{"compound": "rhombohedral IGZO (ZnInGaO4)", "space_group": "R3m, No. 160", "system": "manganese substitutional on zinc, ordered model, charge +1, 4 unpaired electrons, no free-carrier scattering, 1e20 defects/cm³, 300 K, relaxation-time approximation", "method": "r2SCAN + T-matrix and Boltzmann transport", "remark": "this method missed its lab check on dopants that give free carriers; the defect's scattering is probably a little low; leaves out scattering by the defect's spin or reorientation; the real, disordered material conducts heat much less well", "phonon frequency at 50% thermal conductivity accumulation [THz]": 1.7, "phonon mean free path at 50% cumulative thermal conductivity [nm]": 190}